Calculated properties

compound  symmetry  case  functional  result
Ba2ZnN2  I4/mmm  Li at the Zn position  DD-RSH-CAM  transition level above valence band (0/-1) 0.81 eV; transition level below conduction band (0/-1) 0.85 eV
AlTaO4  I4_1md  Al vacancy, at the allowed chemical potentials that minimize its formation energy  r²SCAN with HSE06 band edges  formation energy with Fermi level in mid gap 2.20 eV